DFT results

DFT-r2SCAN run on (100)-oriented tetragonal Nd3Pr surface (space group I4/mmm, no. 139) finished: work function = 2.66 eV
DFT-r2SCAN run on (10-12)-oriented hexagonal CGeMn2 surface (space group P63/mmc, no. 194) finished: work function = 4.12 eV